{"compound": "Au2GaMg", "space_group": "P6_3/mmc", "system": "(11-20) plane strained biaxially by +1.5%", "method": "AM05", "electronic density of states near the Fermi level (within about 0.2 eV) [states/eV per atom]": 0.215}